First-principles data

At the HSE06 level, Mg3Cd3Se2Te4 (P3m1) (-1% biaxial strain in the (0001) plane) shows a theoretical Eg^dir of 1.701 eV. At the LDA (VWN) level, tetragonal AlCo2La2Si (P4mm) shows an electronic density of states near the Fermi level (within about 0.2 eV) of 0.714 states/eV per atom. According to WC, Cu3N (Pm-3m) has a theoretical VBM–CBM gap of 0.2 eV. Measurements on it find a band gap of 1.75 eV. At the PBEsol level, rhombohedral ordered In0.4Ga0.2Al0.4Sb (R3m) (at 0.5 GPa) shows a lowest q = 0 optical phonon frequency ν_opt (minus sign if imaginary) of 27.04 cm^-1. At the LDA level, Hf3SnO8 (P-43m) shows a direction-averaged optical dielectric constant of 5.143, a directionally averaged long-wavelength refractive index of 2.268 and an optical anisotropy Δn (ne − no) of 0.000. According to HISS, monoclinic Sc3K3Se2STe3 (Cm) (-0.8% uniaxial strain along [100]) has a theoretical VBM–CBM gap of 1.9 eV. According to optB88-vdW, orthorhombic TiBa2OS3 (Immm) has a volume of 23 Å3/atom. At the rev-vdW-DF2 level, tetragonal PbSn3La4O4 (I4mm) (remark: doubtful: it includes the strain energy of another functional's geometry) shows an E_f of -2.3 eV atom⁻¹.